Calculated properties

crystal; symmetry; case; method; remark; result
monoclinic ZrO2; P21/c; C on O's site next to N on O's site, charge +2, spin 1/2, on the O site with 3 Zr at a mean 2.09 Å and the O site with 3 Zr at a mean 2.09 Å, about C1 symmetry, nucleus: O with 4 Zr at 2.12 to 2.37 Å, 3.53 Å from the atom with the most spin; DD-PBE0 on HSE06 geometries; -; "isotropic ¹⁷O HFCC -5.08 MHz; uniaxial hyperfine constant b of the oxygen-17 nucleus (A∥ = a + 2b) -1.57 MHz; oxygen-17 quadrupole coupling constant (QCC) -0.58 MHz; atomic spin population (Voronoi partitioning) 0.011 electrons"
monoclinic hafnium oxide; No. 14; lutetium–copper complex (Lu_Hf–Cu_i), charge -1, spin 1/2, about C1 symmetry, nucleus: O with 1 Cu at 1.96 Å, 2 Hf at 2.07 to 2.11 Å and 1 Lu at 2.22 Å, 1.96 Å from the atom with the most spin; PBEsol on HSE06 geometries; this charge is never the stable one; "isotropic ¹⁷O HFCC -23.5 MHz; uniaxial hyperfine constant b of the oxygen-17 nucleus (A∥ = a + 2b) -12.0 MHz; oxygen-17 quadrupole coupling constant (QCC) -2.70 MHz; atomic spin population (Voronoi partitioning) 0.075 electrons"
α-Al2O3; R-3c; Ca on Al's site next to interstitial H, charge +1, spin 1/2, about C1 symmetry, nucleus: O with 4 Al at 1.86 to 1.99 Å, 2.58 Å from the atom with the most spin; r²SCAN on HSE06 geometries; in a test radical the isotropic part was over 25% off the all-electron value; "isotropic ¹⁷O HFCC -5.93 MHz; uniaxial hyperfine constant b of the oxygen-17 nucleus (A∥ = a + 2b) -7.08 MHz"